According to HSE, Sn3PbS8 (P422) (remark: doubtful: it includes the strain energy of another functional's geometry) has an enthalpy of mixing ΔH_mix from the I4/mcm end members PbS₂ and SnS₂ of 1.030 meV atom⁻¹.